- intermetallic NbRu4Mo [P-6m2]: GGA-PBEsol lowest optical phonon frequency at Γ (imaginary shown as negative) 104.9 cm^-1, ab-plane electron-phonon resistivity at 300 K 21.48 μΩ cm, c-axis ρe-ph at 300 K 9.921 μΩ cm, electron-phonon coupling constant λ 0.306, electronic mean free path ℓ at 300 K 10.09 nm
- magnesium yttrium nitride Mg2YN [R-3m]: GGA-PBEsol lowest optical phonon frequency at Γ (imaginary shown as negative) 44.16 cm^-1
- hafnium zirconium silicide HfZrSi [P4/nmm]: HISS lowest optical phonon frequency at Γ (imaginary shown as negative) 103.0 cm^-1
- HfZr2S5Se [P3m1]: r²SCAN+D3(BJ) lowest optical phonon frequency at Γ (imaginary shown as negative) 21.23 cm^-1
- CdScGaSe2Te2 [C2]: r²SCAN lowest optical phonon frequency at Γ (imaginary shown as negative) 42.62 cm^-1, ε∞ (isotropic average) 6.621, long-wavelength refractive index n∞ averaged over polarisation directions 2.573
- Al4N3P [Pm]: HISS lowest optical phonon frequency at Γ (imaginary shown as negative) 175.9 cm^-1
- Zr2InN [P63/mmc], +2% biaxial strain in the (11-20) plane, other dimensions held: r²SCAN lowest optical phonon frequency at Γ (imaginary shown as negative) 59.85 cm^-1
- intermetallic ZrV3Ru4 [P4/mmm]: GGA-PBEsol lowest optical phonon frequency at Γ (imaginary shown as negative) 120.3 cm^-1
- lanthanum iridium oxide La6IrO12 [R-3], +2.4% [0001] uniaxial strain, lateral dimensions fixed: MACE-MPA-0+D3(BJ) (machine-learned potential) lowest optical phonon frequency at Γ (imaginary shown as negative) 81.54 cm^-1
- Si4GeSn3 [Cmm2], biaxial ε∥ = +3%, (001) plane: GGA-PBEsol lowest optical phonon frequency at Γ (imaginary shown as negative) 55.53 cm^-1
- BaPt [P63/mmc]: HSE lowest optical phonon frequency at Γ (imaginary shown as negative) 55.30 cm^-1
- Li2ClI [I-42d], biaxial ε∥ = -3%, (001) plane: GGA-PBEsol lowest optical phonon frequency at Γ (imaginary shown as negative) 50.34 cm^-1, ε∞ (isotropic average) 3.067, long-wavelength refractive index n∞ averaged over polarisation directions 1.751, Δn (ne − no) 0.013
- intermetallic Pd2PtSn [P4/mmm], biaxial ε∥ = -1.5%, (001) plane: r²SCAN lowest optical phonon frequency at Γ (imaginary shown as negative) 90.13 cm^-1
- K2SrSiO4 [I-42m]: SevenNet-l3i5 (machine-learned potential) lowest optical phonon frequency at Γ (imaginary shown as negative) 36.89 cm^-1
- magnesium carbide MgC2 [P4_2/mnm], (110) plane strained biaxially by +1.6%, remaining dimensions unchanged: GGA-PBEsol lowest optical phonon frequency at Γ (imaginary shown as negative) -119.1 cm^-1, ε∞ (isotropic average) 4.232, long-wavelength refractive index n∞ averaged over polarisation directions 2.057
- HfGeO4 [I41/a], -1.2% uniaxial strain along [100]: r²SCAN lowest optical phonon frequency at Γ (imaginary shown as negative) 142.9 cm^-1, ε∞ (isotropic average) 4.330, long-wavelength refractive index n∞ averaged over polarisation directions 2.081
- pyrite-type PbO2 [Pa-3]: GGA-PBEsol lowest optical phonon frequency at Γ (imaginary shown as negative) -40.15 cm^-1
- Be2CuAlTe4 [I-42m], at 1.5 GPa: r²SCAN lowest optical phonon frequency at Γ (imaginary shown as negative) 78.85 cm^-1, ε∞ (isotropic average) 7.677, long-wavelength refractive index n∞ averaged over polarisation directions 2.771
- intermetallic Ca6MgCd3In2 [I4mm]: GGA-PBEsol lowest optical phonon frequency at Γ (imaginary shown as negative) 35.15 cm^-1
- AcSCl [F-43m], biaxial ε∥ = +1%, (111) plane: BEEF-vdW lowest optical phonon frequency at Γ (imaginary shown as negative) 138.2 cm^-1
- TiMo2CN2 [P3m1]: r²SCAN lowest optical phonon frequency at Γ (imaginary shown as negative) 157.1 cm^-1
- SrCaSn [F-43m]: HSE lowest optical phonon frequency at Γ (imaginary shown as negative) 120.8 cm^-1
- strontium zirconium oxide SrZrO3 [Pnma], under +4.5% shear between [010] and [100]: r²SCAN lowest optical phonon frequency at Γ (imaginary shown as negative) 89.61 cm^-1, ε∞ (isotropic average) 4.252, long-wavelength refractive index n∞ averaged over polarisation directions 2.062
- L10 AuCu [P4/mmm]: GGA-PBEsol lowest optical phonon frequency at Γ (imaginary shown as negative) 142.5 cm^-1